Task: estimate the r2SCAN ΔSCF on r2SCAN+rVV10 geometries result for a C atom (bonded to 3 H and Ga, and to Al of the surface; C-Ga 2.00 Å, C-surface Al 2.13 Å) of intact adsorbed GaMe3 on partially F-terminated AlN(0001) (three F to every four top Al atoms) (adsorption density 1.00 nm⁻²) (remark: not checked against measurements; the slab has an unscreened polarization field; at best metastable, as a reacted form is lower; a bond of the surface opens).
Answer: C 1s binding energy shift with respect to C bound to 3 H and one Ga in gaseous trimethylgallium 0.66 eV, C 1s initial-state shift with respect to C bound to 3 H and Ga in the gas-phase GaMe3 molecule 2.08 eV and final-state (screening) contribution to the C 1s core-level shift relative to C bonded to 3 H and Ga in gaseous GaMe3 -1.42 eV

Task: estimate the RPBE at r2SCAN's lattice result for a native O interstitial in B1 MgO (D3d configuration in charge state 0).
Answer: oxygen–oxygen bond distance in the defect centre 1.429 Å

Task: estimate the TASK on r2SCAN geometries result for heavily sulfur-doped BAs (F-43m, 1.1×10²¹ dopant atoms/cm³ on 3.12% of the arsenic sites) (periodically repeated neutral dopants, lattice constants fixed at the undoped r2SCAN values, no SOC) (remark: not checked against measurements).
Answer: penetration of the Fermi level into the rigid conduction band of the undoped host filled with as many electrons 0.313 eV and density of states at EF with the host bands unperturbed and EF shifted to give the same electron concentration 6.2e+21 per eV per cm³

Task: estimate the rev-vdW-DF2 result for Zn_4/ML-MoTe₂ (ML = monolayer) (most stable configuration found, no reaction with the surface) (remark: the same calculation in r2SCAN+rVV10 missed its lab check).
Answer: average adatom–adatom binding energy per atom of the cluster, isolated-adatom reference (positive = attractive) 0.15 eV, dissociation energy for loss of one atom as an isolated adatom 0.17 eV, energy per atom relative to the bulk metal 0.80 eV, binding energy per atom relative to free atoms (positive = bound) 0.30 eV and binding energy relative to separate adsorbed clusters of 2 and 2 atoms (positive if bound) 0.38 eV

Q: What does binary-encounter-Bethe (BEB) theory on G0W0 levels//ωB97X-D3(BJ) give for gaseous InMe2 (name: dimethylindium) (remark: not checked against measurements)?
A: The σ_ion (total, electron impact, 8 eV) is 0.206 Å², the σ_ion (total, electron impact, 10 eV) is 0.711 Å², the σ_ion (total, electron impact, 12 eV) is 1.35 Å², the σ_ion (total, electron impact, 15 eV) is 2.70 Å², the σ_ion (total, electron impact, 20 eV) is 5.24 Å² and the σ_ion (total, electron impact, 30 eV) is 8.62 Å².

Task: estimate the RPBE on rescaled r2SCAN geometries result for the He–vacancy complex in Pt (#225) (He coordination: 12 Pt, includes vacancy creation, reference state: gaseous He) (remark: not checked against measurements; run without spin, though r2SCAN would give the crystal moments).
Answer: energy of solution ΔE_sol (ZPE not included) 1.91 eV and solution energy with zero-point vibrational energy (ZPVE) evaluated at the r2SCAN level 2.00 eV

Q: What does r2SCAN meta-GGA give for an In atom (bonded to 6 O; 3.34 Å from the defect) at interstitial H (charge +1; as a hydroxyl; nearest metals Ga at 2.6 Å, In at 2.6 Å, In at 2.8 Å, In at 3.0 Å and In at 3.3 Å) in amorphous 4:1:1 indium-gallium-zinc oxide (remark: such values missed their lab check, which had only other elements; a learned potential made the glass; the structure isn't a minimum in HSE06; includes a lasting rearrangement of the glass)?
A: The ¹¹⁵In NQCC (C_Q) is 103 MHz and the quadrupole asymmetry parameter η is 0.82.

Task: estimate the r2SCAN on HSE06 geometries result for the Zn–Cd complex (Zn_Ga–Cd_Ga) in wurtzite GaN (charge 0, spin 1, about C1 symmetry, nucleus: Ga with 4 N at 1.93 to 1.95 Å, 1.93 Å from the atom with the most spin, mean of 2 alike) (remark: the sign means little, as η is near 1).
Answer: ⁶⁹Ga quadrupole coupling constant -6.19 MHz

Q: What does r2SCAN ΔSCF give for a Zn atom (neighbours O at 2.00, 2.02, 2.04 and 2.17 Å; H at 1.67 Å; nearest metal Ga at 2.89 Å; 1.67 Å from the defect) at interstitial H (charge -1; as H on metal; nearest metals Zn at 1.7 Å, In at 1.8 Å, Ga at 2.8 Å, Ga at 2.9 Å and Ga at 3.4 Å) in amorphous 1:4:1 indium-gallium-zinc oxide (remark: not checked against measurements; a learned potential made the glass; usually not the lowest form at this charge; without the cell's charged background, about 0.2 eV higher per unit of positive charge)?
A: The ΔEB(Zn 2p) with respect to the pristine-film Zn average is -0.31 eV.

Task: estimate the HSE06 on r2SCAN geometries result for a Zn atom (with a share of the trapped electrons; neighbours O at 1.95, 2.02 and 2.10 Å; nearest metal In at 2.69 Å; 1.61 Å from the defect) at an O vacancy (charge 0; the missing O was bonded to 2 In and 2 Zn; nearest metals Zn at 1.6 Å, In at 1.9 Å, In at 2.4 Å, Zn at 2.6 Å and Ga at 3.3 Å) in amorphous 1:1:2 indium-gallium-zinc oxide (remark: such values missed their lab check; a learned potential made the glass; the sign means little, as η is near 1).
Answer: QCC C_Q for Zn-67 -14.9 MHz and quadrupole asymmetry parameter η 0.94

Task: estimate the PBEsol ΔSCF on HSE06+D3(BJ) geometries result for a Mo atom (bonded to 5 S at 2.36 to 2.37 Å; 2.4 Å from the defect's centre; 2.9 Å into the monolayer MoS2 from the other interface) at an S vacancy (charge +1; spin moment 1 μB; 1.5 Å into the monolayer MoS2 from the interface) in a stack of amorphous SiO2 on monolayer MoS2 (remark: atoms' shifts narrowly missed their lab check; one small model of the interface; includes a wider rearrangement of the stack; atoms move off their sites; includes a move of the unpaired electrons, which photoemission may not show).
Answer: final-state contribution to the Mo 3d core-level shift relative to the same atom without the defect -0.19 eV

Task: estimate the r2SCAN meta-GGA result for interstitial H in amorphous In-Sn-Zn oxide (In:Sn:Zn = 1:1:1) (remark: a learned potential made the glass; probably too shallow; leaves out levels buried in the valence band).
Answer: standard deviation among sites of the filled Kohn-Sham level of hydrogen, charge state -1 0.18 eV

Q: What does DD-PBE0 on HSE06 geometries give for the Zr–Mg complex (Zr_Al–Mg_Al) in sapphire (Al₂O₃) (charge +1, spin 1/2, about C1 symmetry, nucleus: Zr with 6 O at 1.98 to 2.18 Å, part of the defect, 4.33 Å from the atom with the most spin)?
A: The e²qQ/h (⁹¹Zr) is -36.7 MHz and the net unpaired spin inside the atomic Voronoi polyhedron is 0.000 electrons.

Q: What does r2SCAN meta-GGA give for Ru at the coincidence interface of Ir(111) with N-terminated TiN(111) (most stable interstitial site, one solute atom per 1.02 nm², matched at 16:13 surface cells, rotated by 13.9°, TiN strained by 0.8% and 0.8%) (remark: not checked against measurements; an idealized interface, with no sites tried inside the TiN)?
A: The energy change on moving the solute from a substitutional site in bulk Ir to the segregation site is -0.08 eV.

Q: What does ωB97M-V//ωB97X-D3(BJ) give for oxygen atom transfer between Ir(CH₂CHCH₂)(CO)₃ and N₂O to give IrO(CH₂CHCH₂)(CO)₃ and N₂ in the gas phase (remark: this method missed its lab check on activation energies; a far lower saddle may exist)?
A: The singlet TS enthalpy at 298 K with respect to the isolated reactants (step 1 of 2) is 179.0 kJ mol⁻¹.

Q: What does rev-vdW-DF2 on r2SCAN+rVV10 geometries give for the reaction Si-O + H2S → Si-SH + H-O of one molecule with one Si-O bond in CH₂-bridged OSG (SiCOH) with CH₂ at 25% of the bridging sites (modeled as Si₃₂C₁₆O₄₈H₃₂) (at a typical Si–O–Si linkage of 136°, breaking bond 1.62 Å, target Si bonded to 4 O, leaving O to 2 Si) (remark: not checked against measurements; the glass is a bond-switching model)?
A: The insertion energy of the intact molecule from the gas phase to a site beside the bond in the empty glass is 0.43 eV.